DFT results

ZnAl2S4 in Fd-3m / r2SCAN+rVV10 / density 3.30 g/cm³ / energy above competing phases -39 meV/atom / cohesive energy 4.29 eV/atom [lab value: density 3.3 g/cm³ (spinel)]
barium metavanadate (BaV2O6) in C2/m / r2SCAN+rVV10 / density 4.61 g/cm³ / energy above competing phases 65 meV/atom / cohesive energy 6.05 eV/atom